* monoclinic ZrO2 (No. 14), chlorine-hafnium pair (Cl_O–Hf_Zr), charge 0, spin 1/2, on the O site with 3 Zr at a mean 2.09 Å, about C1 symmetry, nucleus: Zr with 7 O at 2.06 to 2.29 Å, 5.58 Å from the atom with the most spin: PBEsol on HSE06 geometries (remark: hardly checked against measurements for such a metal; much of the isotropic part may be the PAW potential's error; the isotropic part is numerically unsure by about 3 MHz; the orbital term is left out, and may be large; the isotropic part lacks core polarization) ⁹¹Zr Fermi contact term A_iso -7.08 MHz